Simulation summary

r²SCAN+rVV10 run on rebonded SB steps on clean Si(001)-(2×1), reaction Ge2H6(g) → Ge2H5* + H* (dissociative adsorption) at the two atoms of the upper terrace's last dimer (bare Si and bare Si), 4.73 nm² cell (remark: this method missed its lab check on barriers; the steps were kept buckled, though a level form with spins is lower in some methods) finished: Ea from the adsorbed state = 0.47 eV, ETS − E(separated reactants) = -0.27 eV, barrier for the reverse reaction = 2.17 eV, overall energy barrier (largest rise from any state to a later one) = 0.47 eV
rev-vdW-DF2//r²SCAN+rVV10 run on a-Si3N4 with 4.3 NH2/nm² and 4.3 NH/nm², etch step (*N)3Si(NH2) + HF(g) + NH3(g) → (*N)3SiF + NH3(g) + NH3(g) (HF replacing NH2, with NH3 as the proton's relay), at the Si that starts bonded to N at 1.72, N at 1.75, N at 1.77 and N at 1.77 Å, whose 1.72 Å bond breaks, 1.16 nm² cell (remark: r2SCAN+rVV10 missed its lab check on barriers; its edge-sharing tetrahedra may be unusually reactive; one patch of a glass that a learned potential made; one site of one small amorphous model; the barrier may be largely the molecule's release from another site; the surface is metastable, as it has a lower form) finished: Ea (from the adsorbed state) = 1.34 eV
HSE06-D3(BJ)//r²SCAN+rVV10 run on pristine α-quartz SiO2(0001) reconstructed to close the surface with siloxane bridges, reaction NH3 → NH2* + H* (dissociative adsorption), 1.44 nm² cell (remark: r2SCAN+rVV10 missed its lab check on barriers; another bond may react more easily; may be largely strain; the saddle may be that of another motion) finished: activation energy Ea measured from the adsorbed state = 2.28 eV, barrier height measured from the separated reactants = 2.10 eV, activation energy of the backward reaction = 0.38 eV, overall energy barrier (largest rise from any state to a subsequent one) = 2.28 eV
r²SCAN+rVV10 run on bare germanium (001) wafer surface, 2×1 reconstructed, reaction SbH3(g) → SbH2* + H* (dissociative adsorption) at the two atoms of one dimer (bare Ge and bare Ge), 2.56 nm² cell (remark: this method missed its lab check on barriers; a barrierless path may exist) finished: Ea from the adsorbed state = 0.61 eV, ETS − E(separated reactants) = -0.22 eV, barrier for the reverse reaction = 1.76 eV